Computed values

compound, space group, case, theory, work function φ [eV]
CoPd3, P4/mmm, "(110) surface, 7.6 Å film", PBEsol, 5.02
V5Mo2, C2/m, "(100) surface, 4.5 Å film", r²SCAN+SOC, 3.66
Zr2GaN, R3m, "(11-20)-oriented surface, 6.4 Å slab", HSE06, 3.04
Ta2WMoP4, P-6m2, "(11-20)-oriented surface, 8.1 Å slab", r²SCAN+rVV10, 4.47
ScNiSi3, Cmmm, "(100)-oriented surface, 3.8 Å slab", r²SCAN+rVV10, 4.74
Hf2PtAu, -, "thin (001)-oriented layer, about 13 Å thick, orientation given in the ordered crystal's axes, with scandium in place of the outermost hafnium", PBEsol, 2.92
Fe5Co2, R-3m, "(10-11) surface, 10.1 Å film", r²SCAN, 4.16
CoCrP2, P21/m, "(010)-oriented surface, 9.2 Å slab", PBEsol, 4.79